Computed values

* LuB<sub>2</sub>C (Pbam, no. 55), (010) facet, 13.5 Å film: DFT-r2SCAN electronic density of states near the Fermi level (within about 0.2 eV) 0.222 states/eV per atom
* NiCuS<sub>4</sub> (C2/c, no. 15), two-dimensional structure, 1 layer: TM (remark: doubtful: the average over energy may be far from the value at the Fermi level itself, and can even change the other way) electronic density of states near the Fermi level (within about 0.2 eV) 0.538 states/eV per atom
* gahnite (zinc aluminate), Cd dopant on an Al site, 1 in 16: DFT (LDA) theoretical largest eigenvalue gap in the neighborhood of the Fermi level 3.360 eV, theoretical HOMO-LUMO gap 0.000 eV
* Fe2CoNi (Pmmm): EAM (force field) (remark: without LO-TO splitting) top zone-centre optical mode 297 1/cm